First-principles data

Within HSE06+D3(BJ)//r2SCAN+rVV10, a single Ni atom adsorbed on monolayer MoSe2 (remark: the same calculation in r2SCAN+rVV10 missed its lab check on metal adatoms) is found to have an adsorption energy referenced to the isolated gas-phase atom (negative if bound) of -2.117 eV.
Within optB88-vdW//rev-vdW-DF2, the reaction Pt(MeCp)(CH3)3* + O* → Pt(CH3)3* + cyclo[C(CH3)(O)CHCHCHCH]* on Pt(111) (remark: the same calculation in rev-vdW-DF2 missed its lab check; only an estimate, as no saddle converged) is found to have an activation energy Ea (reference: reactants adsorbed separately) of 0.72 eV.
Within r2SCAN+rVV10, Cl2 adsorbed on α-cristobalite SiO2(101) with 4.9 F per nm² (coverage 0.61 per nm², intact) is found to have a Bader charge on the adsorbate (net, positive for electron loss) of 0.01 e and an E_vac(after adsorption) − E_vac(before adsorption) of -0.05 eV.
A surface Ir atom (bonded to O and 9 Ir, and to Cl of the adsorbate; 1.2 Å below the adsorbate-free surface's top heavy atom) beside reacted SOCl2 (split into ClOS (on Ir and O) and Cl (on Ir)) on Ir(111), with a quarter layer of O in fcc hollows (2×2) (coverage 0.98 per nm²) was studied in r2SCAN+rVV10 (remark: other products may be lower), where its bonded Ir–O distance equals 2.05 angstrom, its d_min(Ir–Ir) equals 2.64 angstrom, its Ir-Ir bond length (max) equals 2.84 angstrom and its distance from surface Ir to the bonded Cl atom of the adsorbate equals 2.61 angstrom.
Within HSE06, Zr_Zn in Zn4SeS3 in P-43m (ordered alloy) is found to have a ZPL position for hole capture by a center of charge +1 of 1.57 eV, a Franck–Condon shift for hole capture at charge +1 of 0.39 eV, an avg. phonon energy (h⁺ capture at q = +1) of 34 meV, a lower limit of the Huang-Rhys parameter for hole capture at q = +1 of 11.5, a classical NMP hole-capture barrier (initial charge state +1) of 0.89 eV and an emission maximum assuming radiative hole capture by a center of charge +1 of 1.18 eV.
Mn on Al's site in Al2SbAs in P-4m2 (an ordered alloy) was studied in HSE06 (remark: this method missed its lab check on levels), where its full width at half maximum of the emission band at 300 K for electron capture at charge 0 equals 0.24 eV.
the reaction Si2H6* + Br* → SiH3SiH2* + HBr* on Si-terminated NbSi2(10-12) precovered with 6.5 Br per nm² (1.53 nm² cell) was studied in rev-vdW-DF2 (remark: this method missed its lab check on clean surfaces' barriers; the surface itself rearranges; the layer rearranges into a higher form than its reference, and a lower one may exist; an adsorbed state may be short-lived; the barrier may be too high, as the path starts above the reactants' lowest state), where its reverse Ea relative to isolated adsorbed products equals 1.87 eV.
Within r²SCAN, an As vacancy with added 2 F near the interface of Al2O3 on cation-terminated In0.5Ga0.5As(001) (2.0 Å into the In0.5Ga0.5As from interface 1, the upper cation-terminated (001) face of In0.5Ga0.5As against Al2O3) (remark: one site in one model; shallow levels aren't counted) is found to have a defect charge q stable over the whole In0.5Ga0.5As bandgap of 1 e.
Within ωB97M-V/SMD//B3LYP-D4, the aqueous cleavage of the Si-O bond of Si(OSiH3)3-OH (a cluster model of SiO2) by water (helped by NH3) (3 further explicit waters, etchant at 1 mol/L, associative path) (remark: this method missed its lab check; a structure keeps a stray imaginary mode) is found to have a ΔG(separated reactants → adduct IM3) at 25 °C of 50.4 kJ mol⁻¹.
Within HSE06, a regular Zr-O bond near the interface of an orthorhombic Hf0.5Zr0.5O2(100) film on amorphous SiO2 (0.6 Å into the orthorhombic Hf0.5Zr0.5O2 from interface 1, total charge 0, reaction: Zr-O + H2O → Zr-OH + H-O) (remark: one path at one site in one model; not checked against measurements) is found to have an energy of the final state relative to the initial state of -0.40 eV.
Within LAK on r2SCAN geometries, substitutionally Al-doped Zn2SnO4 (P4122) (6.25% of Zn sites, 1.5×10²¹ cm⁻³) (periodically repeated neutral dopants, site with 6 O neighbors and point symmetry 2, r2SCAN lattice constants of the pristine host, no SOC) (remark: not checked against measurements) is found to have an EF − E_CBM of the pure host at equal electron concentration with a homogeneous compensating background charge of 1.366 eV.
The etch step *OH + *OH → *O + H2O(g) (H2O forming from OH and a neighbouring OH; once the site has reacted with 2 HCl) on (110)-oriented rutile TiO2 with a bare surface (simulation cell with a 1.15 nm² cross-section parallel to the surface) was studied in rev-vdW-DF2//r2SCAN+rVV10 (remark: not checked against measurements; a better way to the gas may need less; sensitive to the slab's thickness), where its desorption energy of the volatile product equals 1.49 eV.
Within harmonic transition-state theory on r2SCAN+rVV10//rev-vdW-DF2, the reaction Ru(C2H5)Cp(CO)2* → Ru(C2H5)Cp(CO)* + CO* on Ru(10-15) precovered with 1.8 (Cp) per nm² (1.69 nm² of surface per periodic cell) (remark: the same calculation in rev-vdW-DF2 missed its lab check on clean surfaces' barriers; may be too fast, as any rise to the separated fragments isn't counted) is found to have a lg(k_fwd/s⁻¹) at 200 °C of 12.6, a lg(k_fwd/s⁻¹) at 300 °C of 12.6, a lg(k_fwd/s⁻¹) at 400 °C of 12.6 and a log10 γ (reaction probability per gas-phase collision with the surface, no blocking by the layer, 300 °C) of 0.0.
Within r²SCAN, a free-standing 0.82 nm diameter [10-10] nanowire of Ta2N in P-3m1 (21 atoms per repeat, as Ta14N7) (remark: magnetic here, unlike the bulk, perhaps spuriously) is found to have an average bond length change upon relaxation from the ideal cut of -3.4 % and a maximum internuclear distance across the wire of 7.4 angstrom.
Within r2SCAN on r2SCAN+rVV10 geometries, an N atom (bonded to 2 H and N; accepting an H bond from N, donating an H bond to O) of intact adsorbed N2H4 on aminated monoclinic HfO2(001) with 3.8 × 10¹⁴ cm⁻² bridging NH2 and 3.8 × 10¹⁴ cm⁻² bridging OH (surface concentration Γ = 0.95 nm⁻²) (remark: the surface is metastable, as it has a lower form) is found to have a ground-state QTAIM charge of N of -0.83 e, a net Bader charge of the core-ionized nitrogen atom, core-hole charge included of -0.92 e and a screening electrons gained by the adsorbate with the core hole (Bader count, which overstates charge transfer) of 0.17.
Within HISS, O_i in monoclinic ZrO2 in P21/c (total magnetic moment 1 μB for q = -1 and 0 μB for q = -2) (remark: one charge is never the lowest (negative U); such values missed their lab check) is found to have a vertical emission energy for radiative electron capture at charge state -1 of 1.55 eV and a vertical absorption energy for exciting an electron from the defect at charge -2 to the conduction band of 5.26 eV.
Within harmonic transition-state theory on rev-vdW-DF2, the elementary step Al(C2H5)2I* → Al(C2H5)I* + C2H5* over Al/Cu-terminated CuAl2(101) (θ phase) (remark: this method missed its lab check on barriers; a bond is so stretched that an adsorbate may be little more than its pieces; the barrier may be far too high, as the path may not begin at the reactant's lowest pose; no saddle was found on the path) is found to have a lg(k_fwd/s⁻¹) at 200 °C of 7.4, a lg(k_fwd/s⁻¹) at 300 °C of 8.4 and a lg(k_fwd/s⁻¹) at 400 °C of 9.1.
Within DD-r2SCAN + one-dimensional multiphonon theory with HSE06 coupling, Co on Al's site in wurtzite AlN in P63mc (net spin 3 μB at charge -1 and 2 μB at charge -2) (remark: a real capture probably passes through an excited state; such values missed their lab check badly, and real capture can be far faster) is found to have a σn (direct multiphonon, 300 K, q = -1) of 3.3e-18 cm².
An O atom (neighbours Ga at 1.88 Å (which has 5 O), Zn at 1.95 Å (4 O), Zn at 2.00 Å (4 O), In at 2.42 Å (6 O)) in amorphous multicomponent oxide with In, Ga and Zn cations in a mole ratio of 1:4:1 (defect-free, melt-quenched sample 3, broadened by 1 eV, energy scale aligned to the experimental peak of ZnO) was studied in LAK with a full core hole on r2SCAN geometries (remark: not checked against measurements; a learned potential made the glass), where its σ_peak (O K-edge absorption, 1st of 4 peaks) equals 1.03 Mb, its X-ray absorption cross-section σ at the 2nd of 4 O K-edge peaks equals 0.64 Mb, its O K-edge XANES intensity at the top of peak 3 of 4 (as a cross section) equals 0.54 Mb and its oxygen K-edge X-ray absorption cross section at peak 4 of 4 equals 0.56 Mb.
a Ga dangling bond (backed by three N) near the interface of SiO2 on the polar faces of Al0.25Ga0.75N (0.6 Å into the Al0.25Ga0.75N from interface 1, the metal face, (0001), of Al0.25Ga0.75N against SiO2, total charge 0, reaction: among the atoms of Ga• + H2O, a step that breaks Ga-O and O-H and forms Al-O, Ga-H, Ga-O and Ga-O) was studied in LC-ωPBE (remark: one path at one site in one model; a more direct path may be much lower; an end point may not be fully relaxed; may include a change elsewhere in the stack; more than one step, with one saddle converged; no saddle lies above both ends; not checked against measurements), where its TS energy referenced to the separated reactants, neutral dangling bond and gas-phase H2O equals 0.46 eV.
S on As's site next to a vacancy of In in CuAu-I ordered InGaAs2 in P-4m2 (In and Ga in alternate (001) planes (the real alloy is mostly random), charge -2) was studied in r²SCAN (remark: such values missed their lab check, which had only other elements; one k-point can split like atoms by about 0.3 eV), where its initial-state chemical shift of the indium 3d binding energy for one atom 5.1 Å from the centre of the defect, referenced to the perfect lattice equals -0.52 eV and its initial-state EB(defective) − EB(pristine) for Ga 2p, averaged over 2 atoms 5.2 Å from the defect center equals -0.59 eV.
Within HSE06 on r2SCAN+rVV10 geometries, an unsupported 6-cation-layer Hf0.5Zr0.5O2 (001) slab cleaved from the tetragonal P42/nmc phase (hkl relative to a 3.6 Å × 3.6 Å × 5.2 Å cell, alternating Hf and Zr cation planes, each surface covered with 2 NH3 per 26 Å² cell) (remark: not checked against measurements; the bare film is only metastable; it may have no barrier to the lower form; sensitive to the arrangement of H; only metastable) is found to have a Δ(E_vac − E_VBM) relative to the bare film (bulk VBM, mean of the two faces) of -3.62 eV.
Within RPBE//rev-vdW-DF2, the reaction HfCp2Cl2* → HfCpCl2* + (Cp)* on Si-terminated HfSi(210) (axes b < c < a) (remark: this method puts whole depositions too far uphill) is found to have a reaction energy with each species adsorbed separately of -0.76 eV.
Within HSE06 ΔSCF, an O atom (bonded to 2 Al at 1.72 Å with an angle of 133°; 2.8 Å from the defect's centre; 2.1 Å into the amorphous Al2O3 from the interface) at an O vacancy with added N (charge -1; 1.8 Å into the amorphous Al2O3 from the interface) in a stack of Al2O3 on InGaZnO4 (both amorphous) (remark: atoms' shifts narrowly missed their lab check; one small model of the interface) is found to have an O 1s BE shift (reference: mean peak position inside the amorphous Al2O3, defect absent) of -1.64 eV.
the elementary step NH3* + I* → NH2* + HI* on Co/Si-terminated CoSi2(110) was studied in r2SCAN+rVV10//rev-vdW-DF2 (remark: the same calculation in rev-vdW-DF2 missed its lab check), where its activation energy Ea (reference: reactants adsorbed separately) equals 1.60 eV.
Within r2SCAN ΔSCF, the (Si_As + Sn_Ga) complex in zinc-blende GaAs in F-43m (charge 0, atom: Sn with 1 Si at 2.53 Å and 3 As at 2.61 Å, part of the defect) (remark: such values missed their lab check, which had only other elements; one k-point can split like atoms by about 0.3 eV) is found to have a Sn 3d core-level binding energy shift relative to substitutional Sn on the Ga site in charge state +1 of -0.57 eV, an initial-state contribution to the Sn 3d core-level shift relative to substitutional Sn on the Ga site in charge state +1 of -0.57 eV and a Sn 3d XPS shift due to final-state effects (referenced to tin substituting for gallium in the +1 charge state) of 0.00 eV.
CH on Se's site in free-standing monolayer PdSe2 (pentagonal) was studied in rev-vdW-DF2 (remark: such values missed their lab check), where its donor level (1+/0) above Ev equals -0.29 eV, its donor level (1+/0) below Ec equals 1.68 eV, its ε(+1/0) − E_vac equals -5.88 eV, its acceptor level (0/1-) above Ev equals 0.59 eV, its acceptor level (0/1-) below Ec equals 0.80 eV and its ε(0/-1) − E_vac equals -5.01 eV.
A free-standing 0.82 nm diameter [100] nanowire of PtAl2 in Fm-3m (18 atoms per repeat, as Al12Pt6) was studied in r²SCAN (remark: this method missed its lab check on elements' work functions), where its Φ equals 4.30 eV.
Within r2SCAN with a full core hole, an O atom (neighbours Ga at 1.87 Å (which has 4 O), In at 2.22 Å (5 O), In at 2.22 Å (5 O), In at 2.23 Å (6 O)) in amorphous multicomponent oxide with In, Ga and Zn cations in a mole ratio of 2:1:3 (defect-free, melt-quenched sample 3, broadened by 1 eV, energy scale aligned to the experimental peak of ZnO) (remark: not checked against measurements; a learned potential made the glass) is found to have a σ_peak (O K-edge absorption, 1st of 4 peaks) of 1.00 Mb, a X-ray absorption cross-section σ at the 2nd of 4 O K-edge peaks of 0.91 Mb, an O K-edge XANES intensity at the top of peak 3 of 4 (as a cross section) of 0.70 Mb and an oxygen K-edge X-ray absorption cross section at peak 4 of 4 of 0.37 Mb.
The recoil ejection of Mo from the surface of clean Mo(110) + 3.6 F/nm² (θ = 0° kick along the outward normal to Mo, anchored by 10 Mo-Mo and 1 Mo-F bonds, 1.43 Å below the highest atom, 0.84 nm² cell, 0 K) was studied in r2SCAN molecular dynamics (remark: this method missed its lab check on differences between elements' cohesive energies; it probably has to squeeze past another atom), where its recoil energy threshold equals 8.11 eV and its ratio of threshold recoil energy to frozen-atom removal energy equals 1.13.
The reaction CH3(g) + H* → CH4(g) (abstraction by a radical) at a surface N atom on GaN(000-1) surface with hydrogen adatoms (H on 3 of every 4 surface atoms, 1.05 nm² slab cell) was studied in r2SCAN+rVV10 (remark: this method missed its lab check on barriers), where its activation energy from the adsorbed state equals 0.48 eV, its TS energy vs. separated reactants equals 0.26 eV and its Ea,rev (from adsorbed products) equals 0.41 eV.
Within r2SCAN+rVV10, Al-substituted m-phase Hf0.75Zr0.25O2 (P21/c) with an Al cation fraction of 6.25% and a compensating O-vacancy fraction of 1.56% (no applied stress, one SQS realization with cell contents Hf23Zr7Al2O63) is found to have a theoretical density of 8.809 g cm⁻³ and an effective frequency of the polar phonons of 347 cm⁻¹.